UO (Fm3̄m, No. 225) | PBE0 | calculated bandgap energy 0.00 eV